r²SCAN+rVV10 run on Ge(110) with a full top-site H termination (one H per top Ge atom) after adsorbing 2.2 HCl per nm², in-plane supercell area: 1.36 nm2 (remark: a rebuilt layer, which a real surface needn't reach; from a provisional projection) finished: mean H-Ge ICOHP (added H bonded to 1 Ge) = -6.02 eV, mean H-Ge bond order ICOBI (added H bonded to 1 Ge) = 0.93